First-principles data

[PBE] GaAlN2 (P3m1), P3m1 ordering, 33% unlike pairs (remark: doubtful: it includes the strain energy of another functional's geometry): E_f = -0.84 eV/atom
[MACE-MPA-0 (machine-learned potential)] Li6HgCl8 (Fm-3m): E_f = -1.65 eV/atom
[MACE-MPA-0 (machine-learned potential)] GeSb2Se4, isolated sheet: E_f = -0.24 eV/atom
[r2SCAN] Mn3Fe3O8 (R-3m) (remark: not the ground state; doubtful: it includes the strain energy of another functional's geometry): E_f = -1.77 eV/atom
[PBE] OsFe3B4 (Pm): E_f = -0.26 eV/atom
[MACE-MPA-0 (machine-learned potential)] GeSi2C2Sn (Imm2) (remark: doubtful: it relaxed to a cell whose proportions differ from the given one's by over 8%): E_f = 0.19 eV/atom
[PBEsol] VTaO4 (Cmc2_1): E_f = -2.49 eV/atom
[PBEsol] CoPtNi2Si4 (Pm): E_f = -0.63 eV/atom
[MACE-MPA-0 (machine-learned potential)] CoNi3SiV3 (Pm): E_f = -0.26 eV/atom
[PET-MAD-S 1.6 (machine-learned potential)] Sn2Ge3Si7 (Cm): E_f = 0.11 eV/atom
[vdW-DF-cx] TiMo3Te8 (P-6m2) (remark: doubtful: it includes the strain energy of another functional's geometry): E_f = -0.34 eV/atom
[PBE+U] Gd3Ir4Cd8 (Fm-3m): E_f = -0.24 eV/atom
[r2SCAN+rVV10] In2Ga (P-62m) (remark: doubtful: it includes the strain energy of another functional's geometry): E_f = 0.09 eV/atom
[PBE+D3(BJ)] SbBiSe2Te (R3m): E_f = -0.28 eV/atom
[PBEsol] PtNiAl3 (P3m1): E_f = -0.78 eV/atom
[MACE-MPA-0 (machine-learned potential)] LiCu4BiO4 (C2): E_f = -0.93 eV/atom
[r2SCAN] TlBiSSe (C2/m) (remark: doubtful: it includes the strain energy of another functional's geometry): E_f = -0.50 eV/atom
[PBE] SnGeSi2O8 (P2/m): E_f = -2.03 eV/atom
[PBE] Co4In3Al7 (P6_3/mmc): E_f = -0.26 eV/atom
[PBEsol] In3Cu5O4 (Cm) (remark: doubtful): E_f = -0.46 eV/atom
[RPBE] Sc5InN6 (C2/m) (remark: doubtful: it includes the strain energy of another functional's geometry): E_f = -1.32 eV/atom
[PBE+D3(BJ)] bismuth monophosphide (BiP) (F-43m): E_f = 0.44 eV/atom
[PET-MAD-S 1.6 (machine-learned potential)] B2AsSb (P3m1): E_f = 0.17 eV/atom
[PBEsol] ZrNiSi4 (P2/c): E_f = -0.32 eV/atom
[PBE] Pb4C3Ge (P-4m2) (remark: doubtful: it includes the strain energy of another functional's geometry): E_f = 1.20 eV/atom
[PBE] Ni2InBi (P4mm): E_f = 0.18 eV/atom
[PBE] PtAsCu6 (Fm-3m): E_f = -0.04 eV/atom
[PET-MAD-S 1.6 (machine-learned potential)] Ag2CuIn (Pmm2): E_f = 0.02 eV/atom
[SevenNet-l3i5 (machine-learned potential)] CaTi2GeO6 (Fm-3m): E_f = -2.52 eV/atom
[vdW-DF-cx] WMoN2 (C2/m) (remark: doubtful: it includes the strain energy of another functional's geometry): E_f = -0.73 eV/atom
[PET-OMat-S (machine-learned potential)] In5AlSb6 (P3m1): E_f = -0.11 eV/atom
[PBE+U] Ba6Gd2Al4O15 (C2): E_f = -3.42 eV/atom